{"compound": "Al4InP4As (11-20) surface", "space_group": "#160", "system": "5.9 Å thin film", "method": "DFT-r2SCAN", "surface energy [J/m2]": 0.96}
{"compound": "AlLiK2P2", "space_group": "#72", "method": "DFT-PBEsol", "hole mass (harmonic mean over directions) [m_e]": 1.968, "shear modulus (Hill average) [GPa]": 20.85, "Young's modulus (Hill average) [GPa]": 50.98, "Poisson's ratio (Hill average)": 0.223, "longitudinal speed of sound in a polycrystal [km/s]": 5.230, "transverse speed of sound in a polycrystal [km/s]": 3.123}
{"compound": "InCu4Tb", "space_group": "#216", "system": "Sc_Tb defect, substituted fraction x = 1/4", "method": "DFT-PBEsol", "density of states within about 0.4 eV of the Fermi level [states/eV per atom]": 0.908, "spin polarisation near the Fermi level [%]": -80.44, "net spin moment of the cell [μB]": 18.1, "largest spin moment on one atom [μB]": 5.880}
{"compound": "U2N3 (diuranium trinitride)", "space_group": "#164", "system": "(0001) surface plane, 17.0 Å thin film", "method": "DFT-r2SCAN", "surface energy [J/m2]": 1.25}